FeMnGe2O6 in C2/c
functional: PBE+U
formation energy: -2.02 eV per atom

Ge5Si9 in C2, -0.8% biaxial strain in the (001) plane
functional: r2SCAN
electron effective mass: 0.27 electron masses